Computed values

Task: estimate the ωB97M-V//ωB97X-D3(BJ) result for the gas-phase dissociative ionization e⁻ + TaCl3(NMe2) → TaCl2(NMe2) + Cl⁺ + 2 e⁻ (remark: not checked against measurements; a ground state's spin is unsure; spin-contaminated).
Answer: 0 K thermochemical threshold energy 17.54 eV

Task: estimate the ωB97M-V//ωB97X-D3(BJ) result for the gas-phase ion-pair formation e⁻ + Fe(CO)5 → Fe(CO)4⁻ + CO⁺ + e⁻ (remark: not checked against measurements; the double hybrid and the other functionals disagree).
Answer: 0 K thermochemical threshold energy 13.63 eV